First-principles data

AlPt₄Mg₂Si₃ [P4̄m2], neutral antisite platinum on the magnesium sublattice, 40-atom cell | GGA-PBEsol | N(E) within ~0.4 eV of E_F 0.379 states/eV per atom